r2SCAN+rVV10 run on clean TiN(100), bis(ethylcyclopentadienyl)ruthenium adsorbed on a full inhibitor layer of p-toluidine (bound by toluidine → C7H8N* + ½ H2; 5.6 per nm²), less one molecule per cell,, 1.78 nm² cell (remark: not checked against measurements) finished: molecular E_ads, negative for exothermic adsorption = -0.74 eV
HSE06-D3(BJ)//r2SCAN+rVV10 run on methylated a-SiO2 (SiOCH model) with 2.8 Si-CH3 and 1.4 OH per nm², bis(1-dimethylamino-2-propoxo)copper adsorbed on a full inhibitor layer of (dimethylamino)trimethylsilane (bound by SiMe3(NMe2) + H* → SiC3H9* + C2H7N; 0.7 per nm²), 1.45 nm² cell (remark: not checked against measurements; one patch of a glass that a learned potential made; the slab may have a lower form) finished: molecular E_ads, negative for exothermic adsorption = -0.98 eV
rev-vdW-DF2//r2SCAN+rVV10 run on a-HfO2 (6.7 OH/nm²), HfCl4 adsorbed on a full inhibitor layer of pivalic acid (bound by tBuCOOH + OH* → C5H9O2* + H2O; 3.3 per nm²), less one molecule per cell,, 1.19 nm² cell (remark: not checked against measurements; includes a rearrangement of the surface; one patch of a glass that a learned potential made) finished: molecular E_ads, negative for exothermic adsorption = -1.59 eV
rev-vdW-DF2//r2SCAN+rVV10 run on Ru(0001) (clean surface), hydridodimethylaluminium adsorbed, 1.01 nm² cell (remark: this method missed its lab check on desorption) finished: molecular E_ads, negative for exothermic adsorption = -2.50 eV
r2SCAN+rVV10 run on bare W(110), bis(diethylamino)silane adsorbed on a full inhibitor layer of butanethiol (bound by BuSH → C4H9S* + ½ H2; 6.1 per nm²), 1.48 nm² cell (remark: not checked against measurements) finished: molecular E_ads, negative for exothermic adsorption = -0.47 eV
optB88-vdW//r2SCAN+rVV10 run on Cu(111) (clean surface), H2 adsorbed on a full inhibitor layer of butanoic acid (bound by nPrCOOH → C4H7O2* + ½ H2; 6.1 per nm²), 1.48 nm² cell (remark: r2SCAN+rVV10 missed its lab check on layers' densities and losses) finished: molecular E_ads, negative for exothermic adsorption = 0.02 eV
optB88-vdW//r2SCAN+rVV10 run on amorphous Si3N4 bearing 4.3 fluorine atoms and 4.3 NH groups per square nanometer, tricarbonyl(2,3-dimethylbutadiene)ruthenium adsorbed, 1.16 nm² cell (remark: not checked against measurements; one patch of a glass that a learned potential made; the slab has a lower form) finished: molecular E_ads, negative for exothermic adsorption = -0.96 eV